## monoclinic TiTeSe [P2/m, no. 10]
r²SCAN+rVV10 results
Drude plasma energy ħΩ_p: 1.70 eV
rms electron group velocity at E_F: 3.05 ×10⁵ m/s
ρλ: 56.3 ×10⁻¹⁶ Ω m²
min. plasma freq.: 0.85 eV
ħω_p (max): 2.06 eV
electrical resistivity times electron mean free path (ρ·λ) for transport along the best axis: 39.6 ×10⁻¹⁶ Ω m²